Simulation summary

We ran HSE06 ΔSCF on r²SCAN+rVV10 geometries on a surface Zr atom (bonded to 6 O, and to N of the adsorbate; 1.5 Å below the adsorbate-free surface's top heavy atom; one of 2 alike) beside the adsorbed product of the step O-H* + Zr(NMe2)4 → O-Zr(NMe2)3* + HNMe2 on hydroxylated monoclinic ZrO2(-111) surface (4.5 bridging OH/nm²) (areal coverage of 0.75 per square nanometer) (remark: its lab check passed, but had no case like this; the product may have lower forms; less sure for a transition metal in a compound) and found that its ΔBE(Zr 3d5/2) vs. the substrate peak is -0.07 eV.